[DD-PBE0 on HSE06 geometries] Si, vanadium at an interstitial site paired with Au on a lattice site, charge -1, spin 3/2, about C3v symmetry, nucleus: Si with 3 Si at 2.34 to 2.35 Å, 1 Au at 2.46 Å and 1 V at 2.72 Å, 2.72 Å from the atom with the most spin, mean of 3 alike (remark: sensitive to the k-mesh; the isotropic part lacks core polarization): isotropic ²⁹Si hyperfine parameter A_iso = 19.8 MHz, ²⁹Si anisotropic hyperfine parameter b (with A∥ = a + 2b) = 1.95 MHz